{"formula": "rutile GeO2", "sg": "P42/mnm", "case": "F on O's site next to N on O's site, charge +1, spin 1/2, about C2v symmetry, nucleus: Ge with 5 O at 1.86 to 1.88 Å and 1 N at 1.97 Å, 1.97 Å from the atom with the most spin", "xc": "HSE06", "remark": "the isotropic part lacks core polarization", "smallest-magnitude principal value of the ⁷³Ge hyperfine tensor [MHz]": 12.0, "⁷³Ge principal hyperfine coupling constant of intermediate magnitude [MHz]": 12.1, "⁷³Ge A-tensor eigenvalue of largest magnitude [MHz]": 13.3}